First-principles data

crystal	case	theory	remark	Ga 2p chemical shift in binding energy, referenced to the average of all Ga sites in the defect-free film [eV]
a-InGaZnO4 (low density, 5.24 g/cc)	Ga atom (with a share of the trapped electrons; neighbours O at 1.86, 1.88 and 1.90 Å; nearest metal In at 2.64 Å; 2.19 Å from the defect) at an O vacancy holding one H (charge -1; as H on metal; the missing O was bonded to 2 Ga and 1 Zn; nearest metals Ga at 2.0 Å, Ga at 2.2 Å, In at 2.6 Å, Zn at 2.6 Å and Ga at 3.3 Å)	HSE06 ΔSCF on r2SCAN geometries	not checked against measurements; a learned potential made the glass; it may ionize in a larger cell; metals trap two of the electrons, and in HSE06 such forms are almost never as stable as charge +1; without the cell's charged background, about 0.2 eV higher per unit of positive charge	-0.50